Simulation summary

orthorhombic Ta2O5 (space group Cmmm) by PBE (remark: doubtful: it includes the strain energy of another functional's geometry) -> total energy with respect to the Pmm2 structure -44.50 meV atom⁻¹
tetragonal Pb2ZrSnO6 (space group P4mm) by MACE-MPA-0 (machine-learned potential) -> total energy with respect to the Pmm2 structure -5.00 meV atom⁻¹
rocksalt SiC by LDA (remark: doubtful: it includes the strain energy of another functional's geometry) -> total energy with respect to the Pmm2 structure -401.7 meV atom⁻¹
tetragonal Ge2ZrTiO6 (space group P4mm) by LDA (remark: doubtful: it includes the strain energy of another functional's geometry) -> total energy with respect to the Pmm2 structure -9.80 meV atom⁻¹